First-principles data

crystal; symmetry; case; theory; remark; result
Sc2ZrS3; P6_3/mmc; neutral sulfur vacancy defect (next to 6 Sc), supercell size: 36 atoms, reference: pure elements; hybrid DFT (HSE06); doubtful: it includes the strain energy of another functional's geometry; energy of formation 3.90 eV
TiPt5(100) surface; Cmmm; t_film = 9.7 Å; TM; doubtful: it includes the strain energy of another functional's geometry; γ_surf 2.67 J/m2
Ba2VS4; I4/mmm; -; DFT (PBEsol); -; heat of formation -1.64 eV atom⁻¹
NdRu2Ge2; I4/mmm; (100) surface, 4.2 Å film; DFT (r2SCAN); -; density of states within about 0.2 eV of the Fermi energy 1.028 states/eV per atom
Sr3V2O8; C2; (100) surface, 13.1 Å film; BLYP; -; IP 5.06 eV
dicobalt boride; I4/mcm; beryllium dopant on a cobalt site, 1 of 16 replaced; PBEsol+DMFT; -; "largest local d moment surviving at long times in the paramagnet 0.453 μ_B; largest instantaneous d-shell moment m_inst 1.492 μ_B"
In4GaAs4Sb; Imm2; (100) surface, 8.6 Å film; DFT (r2SCAN); -; CBM depth below vacuum 4.00 eV
SnGe2; Imma; -; r2SCAN+rVV10; -; density of states within about 0.2 eV of the Fermi energy 0.052 states/eV per atom
bismuth diselenide; P-1; -; rVV10; -; "lattice parameter a 4.232 angstrom; unit cell dimension b 5.851 angstrom; unit cell dimension c 7.958 angstrom"
HfTi5Ga6(001) surface; Immm; t_film = 17.9 Å; DFT (PBEsol); -; work function Φ 4.06 eV
FePt3Cu4; P-1; -; HISS; -; computed electronic band gap 0.00 eV
Ti2CrCo; Fm-3m; -; DFT (r2SCAN); doubtful; computed electronic band gap 0.00 eV
Cd3ZnSTe3(11-20) surface; R3m; t_film = 11.0 Å; MACE-MPA-0 (machine-learned potential); -; γ_surf 0.15 J/m2
Mn4Ni5PdCu2; I4mm; -; N12; -; magnetic moment 1.45 Bohr magnetons per atom
cobalt monogermanide; R-3m; -; PBEsol+DMFT; -; "largest local d moment surviving at long times in the paramagnet 0.367 μ_B; largest instantaneous d-shell moment m_inst 1.387 μ_B; QP mass enhancement 1.598"
Ti2Nb; -; (001) film, about 13 Å thick, with Ta for the outermost Ti; DFT (LDA); -; work function Φ 3.98 eV
ZnSnSiO5; Amm2; neutral Zn-on-Sn antisite, 48-atom cell; hybrid DFT (HSE06); -; "computed maximum gap around the Fermi energy 1.596 eV; computed E_gap (HOMO-LUMO) 0.000 eV; cell spin magnetic moment 2 μ_B; maximum local spin moment 0.531 μ_B"
W2MoPd; P4/nmm; -; r2SCAN+SOC; -; computed electronic band gap 0.00 eV
Ca2SnTe3; P-3m1; -; DFT (r2SCAN); -; volume per atom 32.8 Å³/atom
Fe6GaSi; P4/mmm; aluminum dopant on a gallium site, 1 of 4 replaced; MACE-MPA-0 (machine-learned potential); -; substitutional energy -0.42 eV
Co2Al5; P6_3/mmc; platinum dopant on a cobalt site (12-fold site), 1 of 8 replaced; DFT (PBEsol); -; substitutional energy -0.79 eV
Sn5Ge7; Cm; Sb substituting for Sn (site 2 of 5), 1 in 10; r2SCAN+SOC; -; density of states within about 0.4 eV of the Fermi energy 0.200 states/eV per atom
SbAt3; R-3; atomically thin sheet, number of layers: 1; r2SCAN+D3(BJ); -; CBM effective mass 0.27 mₑ
VSb3Se8; R-3m; -; rVV10; -; heat of formation -0.26 eV atom⁻¹